Relaxed structures from a DFT study of interstitial O near the interface of Al2O3 on 4H-SiC(0001)

They can include metastable forms and reference structures, such as a clean host or a free molecule. Learned potentials proposed many of the starting structures, and made any amorphous part.

A periodic cell (Al50C75H4O82Si75, charge -1, net moment 1 μB), relaxed in r2SCAN:
286
Lattice="11.0974 0 0 -0.4268 11.0892 0 0.2194 0.2714 24.2736" pbc="T T T"
C 8.178 0.773 0.126
C 4.387 4.346 0.075
C 10.321 3.044 0.212
C 7.347 3.723 0.215
C 1.128 5.301 0.183
C 6.483 6.644 0.216
C 3.488 7.617 0.153
C 0.449 8.207 0.192
C 5.607 9.626 0.217
C 0.061 0.092 0.299
C 5.194 1.482 0.33
C 8.683 8.9 0.27
C 2.582 10.507 0.288
C 2.205 2.385 0.379
C 9.457 5.969 0.428
Si 6.498 0.237 0.827
Si 8.613 2.49 0.795
Si 5.647 3.232 0.826
Si 4.673 6.164 0.764
Si 1.794 6.989 0.815
Si 6.894 8.38 0.8
Si 0.468 1.835 0.901
Si 7.723 5.443 0.9
Si 3.939 9.24 0.931
Si 0.877 9.889 0.878
Si 9.006 10.667 0.862
Si 3.5 1.092 0.992
Si 10.67 4.695 1.048
Si 9.936 7.691 0.988
Si 2.767 4.08 1.063
O 3.007 5.726 1.441
C 6.484 0.288 2.746
C 8.616 2.507 2.731
C 6.923 8.438 2.726
C 3.489 1.037 2.837
C 0.491 1.791 2.79
C 5.62 3.257 2.754
C 7.761 5.455 2.792
C 4.846 6.243 2.775
C 1.691 7.045 2.82
C 9.876 7.702 2.844
C 3.897 9.194 2.802
C 0.917 9.938 2.777
C 9.031 10.659 2.763
C 2.63 3.914 2.923
C 10.752 4.73 2.876
Si 3.052 5.757 3.307
Si 1.765 0.555 3.422
Si 9.878 1.288 3.4
Si 6.905 2.021 3.373
Si 9.022 4.225 3.429
Si 6.05 4.988 3.406
Si 8.165 7.196 3.408
Si 5.214 7.943 3.383
Si 2.178 8.703 3.432
Si 10.309 9.433 3.418
Si 7.331 10.151 3.385
Si 4.356 10.894 3.425
Si 3.937 2.755 3.47
Si 0.931 3.484 3.478
Si 0.065 6.492 3.465
C 1.773 0.551 5.318
C 9.884 1.29 5.305
C 6.901 2.021 5.288
C 3.93 2.761 5.35
C 9.024 4.236 5.322
C 6.041 4.98 5.309
C 3.055 5.736 5.293
C 0.062 6.461 5.348
C 8.169 7.201 5.309
C 5.191 7.951 5.297
C 2.203 8.692 5.329
C 10.313 9.43 5.314
C 7.326 10.152 5.293
C 4.342 10.901 5.316
C 0.918 3.5 5.355
Si 6.476 0.296 5.921
Si 3.486 1.04 5.941
Si 0.494 1.777 5.947
Si 8.597 2.514 5.932
Si 5.634 3.26 5.937
Si 2.64 4.017 5.928
Si 7.742 5.476 5.931
Si 4.752 6.219 5.914
Si 1.786 6.951 5.934
Si 9.879 7.699 5.934
Si 6.89 8.432 5.93
Si 3.912 9.174 5.937
Si 0.924 9.913 5.942
Si 9.027 10.654 5.926
Si 10.733 4.735 5.954
C 6.463 0.292 7.813
C 3.48 1.038 7.827
C 0.496 1.771 7.835
C 8.591 2.515 7.827
C 5.631 3.264 7.827
C 2.633 3.999 7.829
C 10.732 4.732 7.84
C 7.754 5.483 7.819
C 4.765 6.22 7.822
C 1.775 6.948 7.834
C 9.88 7.705 7.817
C 6.889 8.433 7.825
C 3.906 9.174 7.838
C 0.923 9.904 7.832
C 9.023 10.655 7.817
Si 8.157 0.785 8.447
Si 5.193 1.536 8.437
Si 10.301 2.999 8.448
Si 4.343 4.495 8.445
Si 10.738 11.13 8.448
Si 2.209 2.275 8.452
Si 7.331 3.775 8.464
Si 1.349 5.222 8.461
Si 9.456 5.984 8.454
Si 6.473 6.704 8.463
Si 3.481 7.444 8.461
Si 0.491 8.173 8.457
Si 8.593 8.928 8.45
Si 5.613 9.659 8.472
Si 2.625 10.408 8.466
C 8.132 0.778 10.347
C 5.19 1.547 10.312
C 10.285 2.984 10.334
C 4.341 4.486 10.346
C 9.471 5.999 10.329
C 8.587 8.934 10.332
C 10.739 11.115 10.335
C 2.212 2.278 10.367
C 7.338 3.793 10.383
C 1.343 5.203 10.371
C 6.481 6.698 10.357
C 3.47 7.44 10.368
C 0.496 8.161 10.357
C 5.6 9.652 10.385
C 2.622 10.42 10.375
Si 0.49 1.76 10.916
Si 8.567 2.499 10.905
Si 5.635 3.266 10.928
Si 9.009 10.652 10.919
Si 6.418 0.293 10.993
Si 3.5 1.064 10.967
Si 2.637 4.001 10.95
Si 10.707 4.726 10.952
Si 7.802 5.534 11.043
Si 4.776 6.215 10.959
Si 1.764 6.916 10.972
Si 9.872 7.719 10.971
Si 6.887 8.417 11.011
Si 3.89 9.161 10.973
Si 0.918 9.88 10.964
H 0.522 1.712 12.392
O 10.604 4.671 12.537
H 4.74 6.185 12.452
O 6.192 0.354 12.629
O 3.64 1.156 12.649
O 8.438 2.436 12.569
O 5.62 3.198 12.603
O 2.779 4.016 12.636
O 1.836 6.867 12.64
O 9.759 7.893 12.629
O 6.923 8.275 12.611
O 3.764 9.256 12.63
O 0.891 9.682 12.613
O 9.078 10.733 12.557
O 8.028 5.682 12.681
Al 4.252 10.834 13.484
Al 4.026 2.914 13.559
Al 9.349 4.128 13.649
Al 8.13 7.421 13.566
Al 2.006 8.489 13.684
Al 10.168 9.441 13.698
Al 9.567 1.057 13.754
Al 6.908 2.354 13.753
Al 2.549 5.431 13.924
O 10.324 2.636 14.13
O 10.482 11.131 14.419
O 7.967 1.027 14.616
O 5.141 1.955 14.638
O 7.737 3.766 14.595
O 8.704 8.907 14.625
O 2.712 10.145 14.613
O 3.94 4.408 14.724
O 2.868 7.093 14.732
O 0.469 8.765 14.791
O 2.033 1.688 14.891
Al 1.093 11.063 14.886
O 1.265 4.559 14.96
O 9.757 5.248 15.041
Al 0.702 2.809 15.052
O 5.146 10.472 15.148
O 7.614 6.819 15.238
Al 7.933 5.135 15.727
Al 6.688 11.182 15.788
Al 0.128 5.498 15.972
Al 3.816 9.617 16.073
Al 4.736 1.375 16.241
Al 8.142 8.382 16.223
Al 4.443 4.403 16.409
Al 2.835 7.167 16.488
O 10.937 2.384 16.619
O 0.97 6.889 16.637
Al 0.362 8.619 16.619
O 0.578 10.685 16.63
O 6.23 4.384 16.759
O 4.528 7.996 16.8
O 6.392 1.38 16.893
O 2.31 8.885 16.872
O 7.365 10.007 16.897
O 3.46 11.125 17.032
O 4.047 2.782 17.115
O 9.694 8.449 17.158
O 8.883 5.061 17.308
O 3.249 5.535 17.253
Al 0.21 0.953 17.575
O 0.332 4.691 17.622
Al 6.833 2.941 17.699
Al 10.018 3.56 17.737
O 7.285 7.44 17.705
Al 1.907 10.453 17.87
O 8.513 2.62 18.089
Al 5.618 7.762 18.185
Al 8.646 6.481 18.349
O 1.831 1.122 18.377
Al 1.867 5.165 18.383
O 9.636 11.199 18.538
Al 3.28 2.126 18.56
O 0.57 9.07 18.619
Al 7.112 10.285 18.686
O 5.522 9.469 18.85
Al 9.886 9.08 19.003
O 10.627 2.569 19.196
O 2.377 3.564 19.18
O 4.602 1.201 19.43
Al 9.12 1.437 19.399
O 6.152 3.446 19.358
O 9.825 7.232 19.415
O 2.674 10.033 19.379
O 7.355 0.785 19.535
O 5.339 6.419 19.464
O 1.676 6.428 19.645
O 8.164 9.27 19.62
Al 4.311 10.488 19.636
O 8.131 5.508 19.745
Al 1.766 8.409 19.824
Al 6.477 5.102 19.934
Al 1.01 2.806 20.064
Al 5.881 2.039 20.466
O 3.371 8.126 20.565
Al 9.425 6.275 20.917
O 10.18 9.704 20.939
O 1.484 1.36 21.03
Al 4.423 6.883 21.002
O 0.649 4.148 21.132
O 9.567 1.146 21.203
Al 1.463 5.791 21.366
Al 8.478 9.169 21.432
O 4.523 10.366 21.387
Al 11.112 0.263 21.503
O 1.357 9.069 21.512
O 4.371 2.55 21.57
O 3.387 5.5 21.616
O 11.021 6.847 21.704
O 8.296 7.372 21.724
O 7.162 2.305 21.797
O 6.451 5.117 21.759
O 5.759 7.819 21.763
O 9.232 4.649 21.985
Al 3.006 9.451 21.953
O 7.198 10.304 21.989
Al 2.928 1.475 22.138
Al 8.199 0.886 22.393
Al 7.635 3.926 22.524
Al -0.011 8.517 22.544
Al 5.634 9.504 22.538
Al 3.956 4.059 22.601
Al 6.883 6.759 22.57
Al 10.8 4.105 22.687
O 2.74 11.012 23.021
O 0.383 0.398 23.143
O 1.127 5.236 23.14
O 3.811 8.42 23.081
O 9.363 9.159 23.115
O 2.568 2.859 23.176
H 5.38 1.739 23.509
H 9.742 6.272 23.614

A periodic cell (Al50C75H4O82Si75, charge -1, net moment 1 μB), relaxed in r2SCAN:
286
Lattice="11.0974 0 0 -0.4268 11.0892 0 0.2194 0.2714 24.2736" pbc="T T T"
C 3.447 7.566 0.019
C 8.177 0.772 0.121
C 10.338 3.065 0.228
C 7.342 3.717 0.203
C 6.44 6.615 0.234
C 0.427 8.199 0.191
C 5.597 9.609 0.203
C 0.059 0.091 0.297
C 5.189 1.476 0.311
C 1.296 5.229 0.338
Si 4.626 6.108 0.332
C 8.663 8.889 0.273
C 2.583 10.468 0.267
C 2.232 2.373 0.384
C 9.45 5.962 0.434
Si 6.492 0.236 0.816
Si 8.625 2.498 0.79
Si 5.624 3.243 0.773
Si 1.75 7.012 0.794
Si 6.87 8.377 0.809
Si 0.487 1.847 0.897
Si 7.72 5.418 0.912
Si 3.933 9.185 0.889
Si 0.872 9.885 0.871
Si 9.002 10.666 0.858
Si 3.49 1.077 0.962
Si 2.752 4.163 0.995
Si 9.916 7.682 0.992
Si 10.726 4.732 1.051
O 3.595 5.78 1.583
C 6.48 0.289 2.736
C 8.613 2.511 2.73
C 5.603 3.279 2.722
C 6.927 8.441 2.734
C 3.483 1.047 2.817
C 0.494 1.792 2.79
C 7.763 5.453 2.802
C 1.744 6.994 2.767
C 9.885 7.698 2.849
C 3.9 9.186 2.775
C 0.924 9.922 2.772
C 9.036 10.662 2.76
C 2.618 3.973 2.877
C 10.746 4.733 2.885
C 4.876 6.266 3.273
Si 1.766 0.552 3.415
Si 9.882 1.293 3.397
Si 6.895 2.028 3.355
Si 3.916 2.785 3.436
Si 9.031 4.226 3.433
Si 3.096 5.759 3.367
Si 8.17 7.194 3.422
Si 2.191 8.679 3.416
Si 10.313 9.432 3.418
Si 7.338 10.161 3.386
Si 4.346 10.903 3.406
Si 0.936 3.494 3.468
Si 6.09 4.954 3.47
Si 0.084 6.482 3.457
Si 5.232 8.011 3.451
C 1.773 0.549 5.313
C 9.883 1.293 5.304
C 6.895 2.021 5.279
C 3.922 2.773 5.332
C 9.029 4.237 5.328
C 3.028 5.731 5.342
C 0.068 6.467 5.344
C 8.166 7.201 5.322
C 2.204 8.683 5.321
C 10.313 9.432 5.313
C 7.33 10.158 5.294
C 4.335 10.906 5.305
C 0.922 3.499 5.351
C 6.067 4.955 5.367
C 5.2 7.993 5.357
Si 6.472 0.297 5.916
Si 3.482 1.048 5.931
Si 0.494 1.778 5.943
Si 8.594 2.515 5.929
Si 2.632 4.016 5.946
Si 4.754 6.222 5.915
Si 9.881 7.701 5.937
Si 0.926 9.911 5.938
Si 9.03 10.659 5.928
Si 5.629 3.248 5.952
Si 10.74 4.736 5.951
Si 7.756 5.472 5.958
Si 1.78 6.951 5.957
Si 6.901 8.446 5.957
Si 3.905 9.191 5.957
C 6.46 0.293 7.812
C 3.479 1.041 7.824
C 0.496 1.773 7.833
C 8.588 2.516 7.827
C 5.626 3.258 7.84
C 2.633 3.995 7.843
C 10.736 4.735 7.841
C 7.761 5.486 7.838
C 4.766 6.223 7.831
C 9.882 7.706 7.822
C 6.895 8.437 7.844
C 0.923 9.905 7.831
C 9.024 10.657 7.819
C 1.772 6.954 7.852
C 3.899 9.181 7.852
Si 8.155 0.786 8.447
Si 5.189 1.533 8.444
Si 10.3 3.001 8.446
Si 10.738 11.132 8.448
Si 2.208 2.274 8.458
Si 7.329 3.773 8.471
Si 4.343 4.496 8.454
Si 1.35 5.223 8.469
Si 9.462 5.987 8.463
Si 6.474 6.705 8.474
Si 3.482 7.447 8.471
Si 0.491 8.178 8.466
Si 8.598 8.931 8.461
Si 5.612 9.662 8.479
Si 2.621 10.414 8.472
C 8.131 0.779 10.349
C 5.187 1.546 10.319
C 10.284 2.986 10.333
C 9.474 6.001 10.338
C 8.59 8.936 10.341
C 10.739 11.117 10.336
C 2.21 2.277 10.373
C 7.336 3.793 10.39
C 4.341 4.487 10.356
C 1.343 5.205 10.378
C 6.481 6.699 10.368
C 3.471 7.442 10.377
C 0.496 8.166 10.367
C 5.599 9.655 10.393
C 2.619 10.423 10.382
Si 0.487 1.761 10.919
Si 8.568 2.499 10.908
Si 5.633 3.265 10.935
Si 9.009 10.655 10.923
Si 6.418 0.295 10.999
Si 3.497 1.064 10.975
Si 2.636 4.001 10.957
Si 10.708 4.726 10.957
Si 7.803 5.535 11.048
Si 4.776 6.217 10.969
Si 1.764 6.919 10.978
Si 9.874 7.721 10.98
Si 6.888 8.419 11.017
Si 3.889 9.165 10.979
Si 0.916 9.884 10.971
H 0.514 1.713 12.395
O 10.605 4.664 12.542
H 4.739 6.187 12.463
O 6.195 0.361 12.636
O 8.441 2.436 12.573
O 5.618 3.195 12.611
O 2.777 4.014 12.642
O 1.835 6.869 12.646
O 9.762 7.892 12.637
O 6.925 8.279 12.618
O 3.763 9.261 12.636
O 0.891 9.69 12.622
O 9.08 10.735 12.56
O 3.636 1.155 12.656
O 8.03 5.682 12.687
Al 4.254 10.839 13.494
Al 4.022 2.912 13.566
Al 8.131 7.421 13.57
Al 9.348 4.125 13.653
Al 2.009 8.489 13.689
Al 10.169 9.442 13.702
Al 9.567 1.057 13.76
Al 6.907 2.349 13.754
Al 2.546 5.43 13.929
O 10.322 2.635 14.141
O 10.478 11.13 14.431
O 7.965 1.027 14.618
O 5.128 1.942 14.644
O 7.734 3.764 14.598
O 8.706 8.907 14.628
O 2.712 10.138 14.625
O 3.936 4.408 14.73
O 2.865 7.091 14.739
O 0.474 8.768 14.796
O 2.028 1.68 14.901
Al 1.092 11.053 14.887
O 1.263 4.558 14.967
O 9.754 5.252 15.039
Al 0.701 2.807 15.061
O 5.148 10.461 15.149
O 7.61 6.822 15.239
Al 7.93 5.137 15.725
Al 6.682 11.183 15.787
Al 0.124 5.499 15.973
Al 3.819 9.607 16.078
Al 8.143 8.385 16.224
Al 4.721 1.373 16.254
Al 4.434 4.404 16.417
Al 2.834 7.161 16.494
O 10.937 2.388 16.63
O 0.967 6.891 16.638
Al 0.363 8.621 16.624
O 0.581 10.67 16.632
O 6.221 4.385 16.759
O 4.535 7.983 16.787
O 6.382 1.378 16.89
O 2.321 8.877 16.905
O 7.374 10.014 16.895
O 3.464 11.108 17.046
O 4.029 2.785 17.117
O 9.694 8.444 17.162
O 8.879 5.066 17.303
O 3.24 5.535 17.269
Al 0.212 0.944 17.559
O 0.322 4.699 17.624
Al 6.826 2.939 17.689
Al 10.009 3.567 17.742
O 7.296 7.448 17.704
Al 1.902 10.455 17.89
O 8.506 2.615 18.068
Al 5.626 7.761 18.17
Al 8.663 6.491 18.342
O 1.825 1.128 18.36
Al 1.851 5.169 18.398
O 9.643 11.213 18.545
Al 3.263 2.137 18.568
O 0.569 9.069 18.615
Al 7.111 10.291 18.68
O 5.52 9.473 18.825
Al 9.886 9.081 19.009
O 10.591 2.611 19.225
O 2.352 3.567 19.191
O 4.615 1.203 19.377
Al 9.112 1.45 19.395
O 6.157 3.442 19.353
O 5.373 6.413 19.444
O 9.825 7.245 19.425
O 2.634 10.088 19.441
O 7.348 0.79 19.529
O 8.166 9.286 19.622
Al 4.305 10.499 19.595
O 8.159 5.498 19.732
O 1.645 6.431 19.66
Al 1.757 8.363 19.797
Al 6.505 5.094 19.922
Al 0.977 2.833 20.087
Al 5.876 2.02 20.442
O 3.411 8.135 20.454
Al 9.422 6.265 20.919
Al 4.42 6.872 20.942
O 1.439 1.357 21.012
O 10.185 9.701 20.954
O 9.539 1.137 21.2
O 0.655 4.171 21.163
O 4.535 10.382 21.348
Al 1.46 5.807 21.415
Al 8.474 9.175 21.433
Al 11.082 0.275 21.502
O 4.315 2.501 21.506
O 3.384 5.498 21.546
O 1.358 8.965 21.488
O 6.49 5.12 21.739
O 10.987 6.824 21.729
O 8.279 7.378 21.711
O 7.14 2.301 21.792
O 5.713 7.787 21.804
Al 2.984 9.491 21.842
O 9.244 4.654 22
O 7.183 10.296 21.986
Al 2.876 1.451 22.125
Al 8.178 0.883 22.39
Al 7.65 3.918 22.512
Al 3.867 3.999 22.49
Al -0.025 8.5 22.535
Al 5.606 9.508 22.518
Al 6.889 6.742 22.553
Al 10.84 4.18 22.736
O 3.731 8.506 23.024
O 2.714 10.997 22.988
O 0.382 0.375 23.139
O 9.347 9.144 23.12
O 2.526 2.832 23.151
O 1.204 5.257 23.187
H 5.37 1.728 23.491
H 9.724 6.277 23.619
C 4.582 4.57 24.158

A periodic cell (Al50C75H4O82Si75, charge -1, net moment 1 μB), relaxed in r2SCAN:
286
Lattice="11.0974 0 0 -0.4268 11.0892 0 0.2194 0.2714 24.2736" pbc="T T T"
C 3.421 7.535 0.032
C 8.178 0.767 0.12
C 10.336 3.055 0.225
C 7.34 3.71 0.205
C 6.435 6.605 0.239
C 0.427 8.188 0.195
C 5.588 9.598 0.177
C 0.061 0.08 0.294
C 5.187 1.467 0.306
C 1.294 5.214 0.346
Si 4.621 6.091 0.346
C 8.663 8.881 0.266
C 2.584 10.454 0.264
C 2.232 2.36 0.383
C 9.448 5.952 0.435
Si 6.489 0.228 0.807
Si 8.624 2.492 0.791
Si 5.621 3.236 0.77
Si 1.736 6.994 0.813
Si 6.868 8.367 0.802
Si 0.486 1.837 0.895
Si 7.718 5.409 0.915
Si 3.927 9.165 0.871
Si 0.871 9.874 0.873
Si 9.003 10.658 0.855
Si 3.49 1.065 0.961
Si 2.753 4.149 1.001
Si 9.913 7.673 0.991
Si 10.723 4.72 1.052
O 3.62 5.727 1.609
C 6.477 0.277 2.728
C 8.61 2.502 2.73
C 5.599 3.271 2.721
C 6.925 8.435 2.727
C 3.481 1.035 2.815
C 0.491 1.78 2.788
C 7.761 5.444 2.803
C 1.746 6.977 2.773
C 9.884 7.688 2.848
C 3.898 9.171 2.762
C 0.924 9.911 2.772
C 9.035 10.652 2.757
C 2.611 3.955 2.884
C 10.743 4.721 2.887
C 4.878 6.259 3.286
Si 1.765 0.542 3.414
Si 9.879 1.283 3.397
Si 6.891 2.018 3.352
Si 3.912 2.773 3.437
Si 9.028 4.217 3.435
Si 3.098 5.742 3.374
Si 8.168 7.185 3.42
Si 5.231 8.003 3.449
Si 2.191 8.666 3.414
Si 10.311 9.422 3.417
Si 7.336 10.153 3.382
Si 4.344 10.89 3.4
Si 0.931 3.481 3.472
Si 6.088 4.944 3.473
Si 0.081 6.469 3.46
C 1.771 0.541 5.312
C 9.881 1.284 5.303
C 6.893 2.011 5.276
C 3.92 2.763 5.333
C 9.027 4.228 5.329
C 3.025 5.72 5.345
C 0.066 6.458 5.345
C 8.164 7.194 5.321
C 2.204 8.674 5.319
C 10.311 9.423 5.312
C 7.328 10.15 5.29
C 4.333 10.895 5.3
C 0.918 3.489 5.354
C 6.066 4.945 5.369
C 5.198 7.986 5.356
Si 6.47 0.288 5.914
Si 3.481 1.039 5.931
Si 0.491 1.769 5.944
Si 8.592 2.506 5.929
Si 2.63 4.006 5.948
Si 4.753 6.213 5.914
Si 9.879 7.694 5.937
Si 0.924 9.902 5.938
Si 9.028 10.651 5.927
Si 5.628 3.238 5.953
Si 10.737 4.726 5.953
Si 7.754 5.464 5.958
Si 1.778 6.942 5.958
Si 6.899 8.438 5.956
Si 3.903 9.182 5.956
C 6.458 0.285 7.81
C 3.477 1.033 7.823
C 0.494 1.765 7.834
C 8.586 2.509 7.826
C 5.625 3.25 7.84
C 2.631 3.988 7.844
C 10.734 4.728 7.842
C 7.759 5.479 7.838
C 4.765 6.216 7.831
C 9.88 7.7 7.822
C 6.894 8.43 7.843
C 0.921 9.898 7.83
C 9.021 10.65 7.818
C 1.77 6.948 7.852
C 3.897 9.174 7.851
Si 8.153 0.779 8.447
Si 5.188 1.526 8.444
Si 10.298 2.994 8.447
Si 10.736 11.125 8.447
Si 2.206 2.267 8.459
Si 7.327 3.767 8.471
Si 4.341 4.489 8.453
Si 1.348 5.217 8.469
Si 9.46 5.98 8.464
Si 6.473 6.698 8.474
Si 3.48 7.44 8.47
Si 0.489 8.171 8.467
Si 8.596 8.924 8.461
Si 5.61 9.655 8.478
Si 2.619 10.407 8.472
C 8.129 0.774 10.348
C 5.186 1.54 10.319
C 10.283 2.981 10.334
C 9.473 5.997 10.338
C 8.588 8.931 10.341
C 10.737 11.111 10.335
C 2.209 2.272 10.374
C 7.335 3.788 10.389
C 4.34 4.481 10.355
C 1.343 5.2 10.378
C 6.48 6.693 10.368
C 3.469 7.437 10.377
C 0.495 8.16 10.367
C 5.597 9.648 10.391
C 2.618 10.418 10.381
Si 0.486 1.756 10.918
Si 8.565 2.495 10.908
Si 5.632 3.26 10.934
Si 9.007 10.651 10.923
Si 6.416 0.288 10.998
Si 3.496 1.059 10.976
Si 2.635 3.997 10.958
Si 10.708 4.722 10.956
Si 7.803 5.53 11.049
Si 4.775 6.211 10.968
Si 1.763 6.914 10.979
Si 9.872 7.717 10.981
Si 6.886 8.414 11.017
Si 3.887 9.159 10.979
Si 0.915 9.879 10.97
H 0.512 1.707 12.394
O 10.608 4.668 12.541
H 4.738 6.181 12.462
O 6.191 0.349 12.634
O 8.436 2.434 12.572
O 5.617 3.195 12.61
O 2.776 4.014 12.643
O 1.836 6.867 12.648
O 9.76 7.893 12.638
O 6.923 8.275 12.617
O 3.759 9.255 12.636
O 0.889 9.688 12.62
O 9.077 10.736 12.56
O 3.637 1.153 12.657
O 8.034 5.679 12.688
Al 4.252 10.833 13.491
Al 4.019 2.914 13.569
Al 8.132 7.425 13.572
Al 9.349 4.139 13.654
Al 2.008 8.493 13.69
Al 10.169 9.447 13.703
Al 9.565 1.065 13.754
Al 6.908 2.362 13.759
Al 2.548 5.438 13.928
O 10.32 2.644 14.135
O 10.481 11.139 14.422
O 7.965 1.035 14.617
O 5.135 1.955 14.647
O 7.736 3.774 14.6
O 8.705 8.913 14.628
O 2.711 10.147 14.621
O 3.937 4.416 14.73
O 2.868 7.101 14.741
O 0.471 8.773 14.797
O 2.03 1.697 14.891
Al 1.094 11.07 14.883
O 1.264 4.57 14.965
O 9.757 5.262 15.041
Al 0.7 2.822 15.054
O 5.15 10.466 15.148
O 7.609 6.829 15.241
Al 7.93 5.146 15.729
Al 6.683 11.19 15.786
Al 0.128 5.512 15.976
Al 3.82 9.619 16.078
Al 8.138 8.392 16.225
Al 4.729 1.389 16.256
Al 4.437 4.417 16.416
Al 2.836 7.175 16.497
O 10.935 2.406 16.623
O 0.971 6.903 16.641
Al 0.363 8.631 16.625
O 0.579 10.691 16.626
O 6.226 4.398 16.759
O 4.534 7.998 16.8
O 6.389 1.389 16.892
O 2.32 8.894 16.899
O 7.374 10.024 16.895
O 3.463 11.126 17.036
O 4.039 2.799 17.121
O 9.69 8.451 17.161
O 8.884 5.081 17.306
O 3.245 5.548 17.27
Al 0.211 0.965 17.558
O 0.33 4.712 17.628
Al 6.829 2.954 17.694
Al 10.014 3.583 17.741
O 7.287 7.455 17.709
Al 1.903 10.477 17.877
O 8.51 2.635 18.074
Al 5.62 7.775 18.19
Al 8.656 6.502 18.347
O 1.827 1.15 18.353
Al 1.858 5.184 18.405
O 9.641 11.228 18.538
Al 3.272 2.148 18.571
O 0.566 9.079 18.603
Al 7.114 10.309 18.679
O 5.524 9.492 18.833
Al 9.886 9.09 19.001
O 10.605 2.618 19.215
O 2.363 3.58 19.196
O 4.624 1.205 19.381
Al 9.121 1.466 19.394
O 6.154 3.46 19.357
O 9.823 7.254 19.428
O 2.624 10.114 19.427
O 7.357 0.808 19.534
O 5.367 6.442 19.479
O 8.165 9.294 19.616
Al 4.296 10.497 19.606
O 8.151 5.509 19.737
O 1.651 6.448 19.666
Al 1.761 8.391 19.788
Al 6.494 5.115 19.932
Al 0.987 2.839 20.085
Al 5.887 2.029 20.437
O 3.425 8.171 20.425
Al 9.422 6.273 20.921
O 10.185 9.718 20.938
O 1.451 1.361 21.009
Al 4.403 6.913 20.991
O 9.563 1.165 21.199
O 0.657 4.177 21.162
Al 1.462 5.815 21.418
Al 8.495 9.182 21.423
O 4.536 10.381 21.364
Al 11.097 0.28 21.496
O 4.32 2.5 21.507
O 1.352 8.994 21.472
O 3.381 5.507 21.552
O 10.991 6.83 21.733
O 8.28 7.389 21.712
O 7.151 2.316 21.791
O 6.49 5.14 21.75
O 5.724 7.833 21.824
Al 2.989 9.467 21.87
O 9.246 4.663 22.001
O 7.223 10.33 21.97
Al 2.887 1.441 22.123
Al 8.207 0.916 22.387
Al 7.65 3.934 22.515
Al 3.86 3.998 22.485
Al -0.01 8.501 22.537
Al 5.676 9.557 22.484
Al 6.89 6.76 22.559
Al 10.841 4.18 22.735
O 3.594 8.314 22.974
O 2.723 10.979 22.989
O 0.392 0.362 23.136
O 9.358 9.145 23.115
O 2.527 2.819 23.15
O 1.206 5.252 23.192
H 5.365 1.725 23.485
H 9.723 6.268 23.62
C 4.58 4.56 24.152
